Simulation summary

AlZnSrBa in R3m, #160 by r2SCAN => average DOS within approximately ±0.2 eV of the Fermi level 1.032 states/eV per atom, average electron speed at the Fermi level 2.510 10⁵ m/s
In3GaS4Te2 in Cm by EV93 => average DOS within approximately ±0.4 eV of the Fermi level 0.059 states/eV per atom
Sn4ZrHf2Au4 in Fmm2, #42, indium substitutional on tin (In_Sn) (site 1 of 2), 1-in-12 replacement by r2SCAN => unit-cell parameter a 9.090 Å, unit cell dimension b 9.081 Å, length of lattice vector c 12.88 Å, doped-site bond distance d_avg, averaged over the 4 nearest neighbours 2.830 Å, change in cell volume per atom 0.254 %
LiNa3O4 in Amm2, #38 by MACE-MPA-0 (machine-learned potential) => mixing energy relative to LiO and NaO in the P42/mnm structure 23.82 meV/atom